TlAgCdSe2 (P63mc) | r2SCAN+rVV10 | density: 7.26 g/cm³ | cohesive energy: 2.88 eV/atom
VCaNaO4 (No. 4), spin-unpolarized | r2SCAN meta-GGA | density: 2.84 g/cm³ | cohesive energy: 5.50 eV/atom